According to ωB97X-D3(BJ), the vapor-phase ligand metathesis of Mo(C$_{2}$H$_{5}$)Cl$_{3}$ with Zn(C$_{2}$H$_{5}$)$_{2}$ giving Mo(C$_{2}$H$_{5}$)$_{2}$Cl$_{2}$ and Zn(C$_{2}$H$_{5}$)Cl has a Mo-C distance (new bond in the first product) of 2.07 Å, a Mo-C Mayer bond order (new bond in the first product) of 1.04, a Hirshfeld charge on the Mo in the first product of 0.55 e, a Zn-Cl distance (new bond in the second product) of 2.11 Å, a Zn-Cl Mayer bond order (new bond in the second product) of 1.02 and a Hirshfeld charge on the Zn in the second product of 0.50 e.